We ran DFT (r2SCAN) on the (010) surface of MgHfGe3O9 [P-1] (remark: may be polar) and found that its surface energy is 1.8 J/m2. When a CdCu₂Ge₃S₈(112̄) slab [C2, No. 5] is calculated with DFT (r2SCAN) (remark: may be polar), the surface energy is 0.4 J/m2. When an AlOsRu₆Ti₆(311̄) slab [C2/m, No. 12] is calculated with DFT (r2SCAN), the surface energy is 3.1 J/m2. When an AlFe₃Sc₂(202̄1) slab [P6₃/mmc, No. 194] is calculated with DFT (r2SCAN), the surface energy is 2.0 J/m2. When the (110) surface of Nb3Au2 [I4/mmm] is calculated with r2SCAN+rVV10, the surface energy is 2.1 J/m2. We ran DFT (r2SCAN) on a SiC₅₃(111) slab [F4̄3m, No. 216] (remark: may be polar) and found that its surface energy is 5.3 J/m2. When an Ir₅FeY₂B₂(311) slab [P4/mbm, No. 127] is calculated with DFT (r2SCAN), the surface energy is 2.0 J/m2. We ran DFT (r2SCAN) on the (0001) surface of Ti4Au4N3 [R-3m] and found that its surface energy is 0.8 J/m2.